Calculated properties

We ran AM05 on Sb substituting for Zr in rock-salt ZrN [Fm-3m] (1 in 16) and found that its density of states within about 0.4 eV of the Fermi energy is 0.305 states/eV per atom.

When the point defect Fe_{Cr} in cubic CrPt₇ [Fm3̄m] (1 out of 4) is calculated with DFT-PBEsol, the density of states within about 0.4 eV of the Fermi energy is 1.319 states/eV per atom, the DOS spin polarization near EF is 15.45 %, the total magnetic moment per cell is 15.12 μ_B and the maximum spin magnetic moment on a single atom is 3.291 μ_B.

We ran LAK on monoclinic RhSn₄ [C2/m] and found that its density of states within about 0.4 eV of the Fermi energy is 0.340 states/eV per atom.

We ran DFT (LDA) on Sc2Mo2Cr7Co [P21] (middle pair) and found that its density of states within about 0.4 eV of the Fermi energy is 1.079 states/eV per atom.

We ran r2SCAN+SOC on the point defect Ta_{Ca} (14-fold site) in monoclinic SrCa₈Mg₄ [C2/m] (1 out of 16) and found that its density of states within about 0.4 eV of the Fermi energy is 1.027 states/eV per atom.

We ran DFT (r2SCAN) on the point defect V_{Ga}[0] in trigonal Ti₃Co₂Ga₃ [P31m] (24 atoms per supercell) and found that its density of states within about 0.4 eV of the Fermi energy is 0.590 states/eV per atom.

We ran DFT-PBEsol on the point defect S_{N} (site 1 of 2) in hexagonal Zr₄AlN₃ [P6₃/mmc] (1 out of 18) and found that its density of states within about 0.4 eV of the Fermi energy is 0.291 states/eV per atom.

We ran hybrid DFT (HSE06) on Sb substituting for Ge (9-fold site) in FeCo2Ge2 [Pmma] (25% Sb) and found that its density of states within about 0.4 eV of the Fermi energy is 0.236 states/eV per atom, its DOS spin polarization near EF is 28.69 %, its total magnetic moment per cell is 12.77 μ_B and its maximum spin magnetic moment on a single atom is 3.248 μ_B.